[r2SCAN meta-GGA] MgZn3S2Te2 [R3m] (remark: doubtful): c-axis phonon thermal conductivity κph at room temperature = 4.493 W m⁻¹ K⁻¹
[EV93] Sr4As2ClBr [P2/m] (remark: doubtful): electron effective mass = 0.49 mₑ
[HSE06 hybrid DFT] CaZnP [C2/m, monoclinic], +2% axial strain in the [010] direction: calculated minimum vertical band gap = 1.234 eV, E_strain = 2.053 meV per atom, σ (uniaxial, tension positive) = 1.496 GPa
[HSE06 hybrid DFT] Zn4SSeTe2 [Cm, monoclinic]: average volume per atom = 25 Å3/atom